crystal; space group; method; remark; formation energy referenced to the Cmcm phases of MoRh2 and WRh2 [meV atom⁻¹]
MoWRh4; P-1; WC; doubtful: it includes the strain energy of another functional's geometry; -0.899